First-principles data

With DFT-PBE, we obtain for orthorhombic AlPO4 (#44) a density of 1.66 g/cm³, an energy above competing phases of 54 meV/atom and a cohesive energy of 5.81 eV/atom. In the lab, AlPO4 (berlinite (α-quartz type), P3121) shows a density of 2.618 g/cm³ (298 K, X-ray diffraction).

With DFT (r2SCAN), we obtain for rhombohedral La4Ti3O12 (#148) a density of 6.32 g/cm³, an energy above competing phases of 9 meV/atom and a cohesive energy of 7.01 eV/atom.

Calculations on CsCu2ClF5 (Cc) with DFT (r2SCAN) yield a density of 4.36 g/cm³, an energy above competing phases of 44 meV/atom and a cohesive energy of 3.49 eV/atom.

Calculations on tetragonal CsLiCo4As4 (#123) with DFT (r2SCAN) yield a density of 6.18 g/cm³, a cohesive energy of 3.59 eV/atom and a states at Fermi level of 0.365 per eV per atom.

Calculations on tetragonal CoF3 (#127) with r2SCAN+U yield a density of 3.48 g/cm³ and an energy above competing phases of 18 meV/atom. In experiments on CoF3 (phase not stated), the density is 3.88 g/cm³ (hexagonal crystals).

With DFT (r2SCAN), we obtain for orthorhombic LuAlO3 (#74) (NM calculation) a density of 8.37 g/cm³ and a cohesive energy of 6.85 eV/atom. Experimentally, LuAlO3 (perovskite, Pnma) has a density of 8.3 g/cm³ (single crystal, Ce-activated).

Calculations on YTiOs (P4/nmm) with DFT-PBE yield a density of 8.65 g/cm³, an energy above competing phases of 149 meV/atom, a cohesive energy of 6.28 eV/atom and a states at Fermi level of 1.63 per eV per atom.

Calculations on Li7O2N (P63/mmc) with DFT (r2SCAN) yield a density of 1.91 g/cm³, an energy above competing phases of 29 meV/atom and a cohesive energy of 3.49 eV/atom.

Calculations on HgIr2O4 (Fd-3m) with DFT (r2SCAN) yield a density of 11.88 g/cm³, an energy above competing phases of 266 meV/atom and a cohesive energy of 4.27 eV/atom.

Calculations on orthorhombic MnMoCl5 (#20) with r2SCAN+U+rVV10 yield a density of 3.13 g/cm³ and an energy above competing phases of 92 meV/atom.

With DFT (r2SCAN), we obtain for tetragonal Ni4Al3Sn (#123) a density of 7.14 g/cm³, an energy above competing phases of 92 meV/atom, a cohesive energy of 4.55 eV/atom and a states at Fermi level of 0.35 per eV per atom.

Calculations on Mo3Mn2GeN (Fd-3m) with DFT (LDA) yield a density of 9.79 g/cm³ and a states at Fermi level of 0.72 per eV per atom.

Calculations on Cs2FeO(AsO4) (C2/m) with r2SCAN+U yield a density of 4.04 g/cm³ and an energy above competing phases of 58 meV/atom.

Calculations on orthorhombic HfNiIr (#62) with DFT (r2SCAN) yield a density of 15.75 g/cm³, an energy above competing phases of 98 meV/atom, a cohesive energy of 6.71 eV/atom and a states at Fermi level of 0.55 per eV per atom.

With DFT (r2SCAN), we obtain for orthorhombic RbOH (#38) a density of 3.48 g/cm³, an energy above competing phases of 31 meV/atom and a cohesive energy of 3.35 eV/atom. In experiments on RbOH (P21/m), the density is 3.203 g/cm³ (284 K).

Calculations on Cu3O4 (P21/c) with hybrid DFT (HSE06) yield a density of 5.85 g/cm³.

With DFT (r2SCAN), we obtain for hexagonal WMnAl4 (#181) a density of 6.43 g/cm³, a cohesive energy of 4.39 eV/atom and a states at Fermi level of 0.39 per eV per atom.

With DFT (r2SCAN), we obtain for Mn3CoC (Pm-3m) a density of 6.58 g/cm³, a cohesive energy of 4.38 eV/atom and a states at Fermi level of 0.85 per eV per atom.

With r2SCAN+D4, we obtain for HP2O2F3 (P21) a density of 2.19 g/cm³ and an energy above competing phases of 79 meV/atom.

Calculations on Cr3MoS6 (R-3) with DFT (r2SCAN) yield a density of 4.18 g/cm³, an energy above competing phases of 52 meV/atom and a cohesive energy of 4.33 eV/atom.

Calculations on cubic PtAs2 (#205) with r2SCAN+rVV10 yield a density of 10.66 g/cm³, an energy above competing phases of -352 meV/atom and a cohesive energy of 4.68 eV/atom. Experiment gives it a density of 10.5 g/cm³ (sperrylite, mineral, specific gravity).

With DFT (r2SCAN), we obtain for rhombohedral U3B2N2 (#166) a density of 13.98 g/cm³, an energy above competing phases of 78 meV/atom, a cohesive energy of 6.52 eV/atom and a states at Fermi level of 0.96 per eV per atom.

Calculations on MoSeS (P-3m1) with r2SCAN+D4 yield a density of 5.83 g/cm³ and an energy above competing phases of 12 meV/atom.

Calculations on Ca6Bi2O9 (P2) with DFT (r2SCAN) yield a density of 5.03 g/cm³, an energy above competing phases of 70 meV/atom and a cohesive energy of 5.10 eV/atom.